NiCu2In [P4/mmm]; PET-OMAD-S (machine-learned potential); C44 67.78 GPa; Poisson's ratio νH in the Hill approximation 0.341; longitudinal sound velocity vl (polycrystalline) 4.619 km/s; isotropic aggregate VS 2.268 km/s; θD from the mean sound velocity 321.1 K
PbSi4C5 [I-4]; PET-OMAD-S (machine-learned potential); C44 184.2 GPa; Poisson's ratio νH in the Hill approximation 0.202; longitudinal sound velocity vl (polycrystalline) 8.274 km/s; isotropic aggregate VS 5.056 km/s; θD from the mean sound velocity 735.4 K